First-principles data

Ba2SnO4 (Fddd) | SCAN+rVV10 (remark: doubtful) | direction-averaged hole mass m_h (harmonic mean): 1.917 m0
CsRbAuF6 (Cm), +3% biaxial strain in the (010) plane | DFT-PBEsol | min. optical phonon freq. at Γ (imag. as negative): 48.18 cm^-1
InSn₂ (I4/mmm) | DFT (r2SCAN) | density of electronic states g(E) within roughly 0.2 eV on either side of the Fermi level: 0.468 states/eV per atom | mean Fermi velocity ⟨v_F⟩: 11.55 10⁵ m/s | polarization-averaged intraband plasma energy: 9.576 eV | in-plane Drude plasma frequency: 10.07 eV | Drude plasma frequency for light polarized along c: 8.514 eV | ρ_0λ averaged over transport directions: 8.051 10⁻¹⁶ Ω m²
AuIn₂Ni₂ (P3m1) | DFT (r2SCAN) | phonon contribution to the basal-plane electrical resistivity at 300 K: 8.302 uOhm cm | c-axis resistivity due to electron-phonon scattering at 300 K: 20.72 uOhm cm | dimensionless electron–phonon coupling λ_el-ph: 0.303 | electron mean free path (EMFP) at 300 K: 10.54 nm
BrCl₂HRb₄ (P2/m), -0.5% uniaxial strain parallel to [100] | PET-OMAD-S (machine-learned potential) | min. optical phonon freq. at Γ (imag. as negative): 34.39 cm^-1
AlBP₂ (P-4m2) | DFT (r2SCAN) | calculated band gap: 0.95 eV
CdPb₃Se₃Te (R3m) | DFT (r2SCAN) | electron effective mass: 0.26 m0
Cu2GaBS4 (I-42m) | DFT (r2SCAN) (remark: doubtful) | static dielectric constant κ: 9.9
Hf3Rh2Cu (P4/mmm) | OFR2 | density of electronic states g(E) within roughly 0.4 eV on either side of the Fermi level: 0.741 states/eV per atom
MoSi2-type AlAu₂ | HISS | volume per atom: 16.3 Å^3/atom
AuCu₄In (F-43m) | DFT (LDA) | enthalpy of formation: -0.03 eV/atom
half-Heusler BiRhZr | optB88-vdW | direction-averaged hole mass m_h (harmonic mean): 0.348 m0 | Voigt–Reuss–Hill shear modulus: 50.05 GPa | E_Hill: 132.5 GPa | single-crystal elastic constant C11: 194.7 GPa | single-crystal elastic constant C12: 90.13 GPa
GeKP (P3m1) | SCAN | volume per atom: 25.1 Å^3/atom
In4AuCu (I422) | r2SCAN+SOC | volume per atom: 20.8 Å^3/atom
Rb2LiAlCl6 (Fm-3m) | MACE-MPA-0 (machine-learned potential) | volume per atom: 25.0 Å^3/atom
CN₂Re₉ (P-62m) | PET-OMAD-S (machine-learned potential) | transverse wave speed c_T in a polycrystalline solid: 3.195 km s⁻¹ | Debye temperature from elastic constants: 461.3 K
MoO₆TiV₂ (R3), biaxially strained by +2.4% in the (11-20) plane | MS-B86bl (remark: doubtful) | maximum site-projected spin moment: 1.984 Bohr magnetons
AlGa₂NP₂ (I-4m2) | MS-PBEl (remark: doubtful: the cell isn't fully relaxed) | calculated band gap: 0.95 eV
ordered Sn₀.₇₅Ge₀.₂₅O₂ (P-4m2), under 5 GPa | DFT (r2SCAN) (remark: without LO-TO splitting) | top zone-centre optical mode: 825 cm^-1
Cs2O8IBr (I-4m2) | SG4 | maximum zone-centre phonon frequency ω_max of the modelled cell: 858.0 cm^-1
C₂Ta₂WZr (P3m1) | DFT-PBEsol | bulk modulus K: 247 GPa
Mg₂NiZn₃ (R-3m) | hybrid DFT (HSE06) | calculated band gap: 0.00 eV
Cd₂Ga₂S₅ (P-3m1) | PET-OMAD-S+D3(BJ) (machine-learned potential) | single-crystal elastic constant C44: 17.46 GPa | Poisson's ratio (Hill): 0.318
SrCa3Pt4Ga2 (C2) | DFT-PBEsol | polycrystalline longitudinal sound velocity: 3.912 km s⁻¹ | transverse wave speed c_T in a polycrystalline solid: 2.058 km s⁻¹ | Debye temperature from elastic constants: 247.2 K